DFT results

compound	space group	functional	E_f [eV per atom]	expt.
tetragonal As1 Eu1 F1 Zn1	P4/nmm	r²SCAN	-2.06	-
tetragonal Cd2 Ge5 Se12	I-4	r2SCAN+rVV10	-0.38	-
trigonal Br1 Cl1 Hf1	P-3m1	HSE06+D3	-1.54	-
orthorhombic cadmium sulfate (CdSO4)	Cmcm	r²SCAN	-1.53	CdSO4 (Pmn21): formation enthalpy -926.17 kJ/mol (298 K)
LaScGe	I4/mmm	r²SCAN	-0.83	-
rhombohedral K1 Nb3 O12 Se2	R-3m	HSE06+D3	-2.02	-
hexagonal Pb1 Pt2 Y1	P63/mmc	r2SCAN+rVV10	-0.85	-
orthorhombic Cl1 Lu1 Se1	Pmmn	r2SCAN+rVV10	-2.32	-
orthorhombic Bi2 Cs3 Y1	Ibam	r2SCAN+rVV10	-0.73	-
BaCeN2	P4/nmm	BEEF-vdW	-1.03	-
rhombohedral As1 Te2 Zr2	R-3m	r²SCAN	-1.19	-
rhombohedral B2 Pa1 Pt6	R-3m	r²SCAN	-0.64	-